- Ge(100)-(2×1), with one F on each dimer atom, etch step (*Ge)GeF3 + HF(g) → *GeH + GeF4(g) (HF breaking the last Ge-Ge back bond; once the site has reacted with 2 F2), 1.28 nm² cell: HSE06-D3(BJ)//r2SCAN+rVV10 with a ωB97M-V cluster correction (remark: r2SCAN+rVV10 missed its lab check on barriers; other bonds change too) activation barrier (from the adsorbed state) 2.23 eV, transition-state energy (relative to the separated reactants) 1.67 eV
- mono-H diamond(100)-(2×1), one H per dimer atom, etch step (*C)2(*CH)CH + Cl(g) → (*C)2(*CH)C• + HCl(g) (Cl• taking H), surface unit cell of 1.01 nm²: RPBE//r2SCAN+rVV10 (remark: r2SCAN+rVV10 missed its lab check on barriers; no saddle was found; semilocal DFT tends to lower or remove radicals' barriers; the gas has taken charge in one state, which semilocal DFT tends to put too low) activation barrier (from the adsorbed state) 0.70 eV
- amorphous ZnSnO3, reaction Sn-O + H2O → Sn-OH + H-O of one molecule with one Sn-O bond, at the bond with the lowest transition state found: r2SCAN+rVV10 (remark: barely checked against measurements; a learned potential made the glass; probably about 0.2 eV too low, to judge by coupled cluster on molecules; the search is unsure in glasses with a metal; the molecule may have easier ways to react; the attacked bond doesn't fully break) activation barrier (from the molecule's lowest state beside the bond) 0.76 eV
- hydroxylated α-cristobalite SiO2(101) (single silanols, 4.9 OH/nm²), reaction Mg-O-H* + SiMe3(NMe2) → Mg-O-SiMe3* + HNMe2 (next cycle's ligand exchange; following O-H* + MgCp2 → O-Mg(C5H5)* + CpH and then O-Mg(C5H5)* + H2O → O-Mg(OH)* + CpH; the grafted Mg is bonded to two O and one OH of the surface), 1.63 nm² surface cell: r2SCAN+rVV10 (remark: this method missed its lab check on barriers; a higher saddle may lie on the way; the reference surface relaxed to a lower form; the saddle covers only part of the step; the starting fragment isn't quite the equation's) activation barrier (from the adsorbed state) 0.57 eV, transition-state energy (relative to the separated reactants) -0.48 eV
- non-crystalline Si2N2O with functional groups at areal densities of 1.7 nm⁻² (NH2), 3.4 nm⁻² (OH) and 3.4 nm⁻² (NH), etch step (*N)(*O)2SiF + HF(g) + HF(g) → (*N)(*O)SiF2 + *OH + HF(g) (HF breaking the Si-O back bond, with a second HF as the proton's relay), bond cleavage at the Si initially bound to F (1.59 Å), O (1.62 Å), O (1.62 Å) and N (1.70 Å), the broken bond being 1.62 Å long, 1.18 nm² cell: RPBE//r2SCAN+rVV10 (remark: r2SCAN+rVV10 missed its lab check on barriers; its edge-sharing tetrahedra may be unusually reactive; one patch of a glass that a learned potential made; one site of one small amorphous model; the surface is metastable, as it has a lower form) activation barrier (from the adsorbed state) 1.52 eV, transition-state energy (relative to the separated reactants) 0.66 eV, reverse barrier (from the adsorbed products) 0.96 eV
- pristine InP(110) surface, etch step *InCl2 + Cl2(g) → *InCl2-Cl + Cl (on 1 P), where Cl is shared with In (Cl2 splitting its Cl-Cl bond; once the site has reacted with 2 Cl2), surface unit cell of 1.47 nm²: ωB97M-V//r2SCAN+rVV10 (remark: not checked against measurements; a barrierless path may exist; a higher saddle may lie on the way; a lower path may exist; the reference surface relaxed to a lower form; the saddle covers only a later part of the step) activation barrier (from the start of the path) 0.97 eV, transition-state energy (relative to the separated reactants) -2.58 eV
- NH2/NH-terminated β-Si3N4(10-10) (4.5 NH2/nm², 4.5 NH/nm²), etch step (*N)Si(OH)3 + H2O(g) → *NH + Si(OH)4(g) (H2O breaking the last Si-N back bond; once the site has reacted with 2 H2O; the site also has a dative bond to *NH2), 1.32 nm² supercell: RPBE//r2SCAN+rVV10 (remark: r2SCAN+rVV10 missed its lab check on barriers; a barrierless path may exist; a higher saddle may lie on the way; a lower path may exist) activation barrier (from the adsorbed state) 1.20 eV, transition-state energy (relative to the separated reactants) 0.89 eV, reverse barrier (from the adsorbed products) 2.30 eV, overall barrier (largest rise from any state to a later one, desorption included) 1.20 eV
- stepped Si(001)-(2×1) with rebonded SB steps, H-terminated except at the reaction site, reaction Br* + H* → HBr(g) (recombinative desorption) at two neighbouring rebonded atoms at a step's foot (Ge-Br and Ge-H), surface cell area 4.73 nm²: r2SCAN+rVV10 (remark: this method missed its lab check on barriers; a state with two lone dangling bonds may have a lower, spin-polarized form; no saddle was found) activation barrier 2.56 eV
- hydroxylated α-Al2O3(0001), with 15.3 bridging OH per nm², reaction O-H* + Ge(NMe2)4 → O-Ge(NMe2)3* + HNMe2 (first ligand exchange), 1.37 nm² cell: rev-vdW-DF2//r2SCAN+rVV10 (remark: r2SCAN+rVV10 missed its lab check on barriers) activation barrier (from the adsorbed state) 1.77 eV, transition-state energy (relative to the separated reactants) 0.80 eV, reverse barrier (from the adsorbed products) 1.83 eV, overall barrier (largest rise from any state to a later one, desorption included) 1.77 eV
- H-covered (000-1) surface of InN, reaction Ga(CH3)3(g) + H* → Ga(CH3)2* + CH4(g) (exchange with a surface group; the molecule's C atom bonds to the surface group's H atom, and the rest of the molecule stays on the surface) at a surface N atom, 75% H coverage of the top-layer atoms, lateral cell area 1.30 nm²: r2SCAN+rVV10 (remark: not checked against measurements) activation barrier (from the adsorbed state) 1.59 eV, transition-state energy (relative to the separated reactants) -0.28 eV, reverse barrier (from the adsorbed products) 0.74 eV
- amorphous TeO2, reaction Te-O + NH3 → Te-NH2 + H-O of one molecule with one Te-O bond, at the bond with the lowest transition state found: rev-vdW-DF2 on r2SCAN+rVV10 geometries (remark: barely checked against measurements; a learned potential made the glass; probably about 0.2 eV too low, to judge by coupled cluster on molecules) activation barrier (from the molecule's lowest state beside the bond) 0.63 eV
- fluorinated m-HfO2(-111), F areal density 18.3 × 10¹⁴ cm⁻², etch step *HfF5 + *O + HF(g) + HF(g) → *HfF5-F + *O-H + HF(g) (HF splitting its H-F bond over HfF5 and O, with a second HF as the proton's relay), surface unit cell of 1.31 nm²: RPBE//r2SCAN+rVV10 (remark: not checked against measurements; other bonds change too; the barrier may be largely the molecule's release from another site; the surface is metastable, as it has a lower form) activation barrier (from an intermediate) 1.27 eV